Mg$_4$Te$_3$O [P-43m]
functional: PBEsol
volume: 26.0 Å³/atom

SrCaSb [I4/mmm], at a pressure of 4 GPa
functional: r2SCAN
volume: 31.5 Å³/atom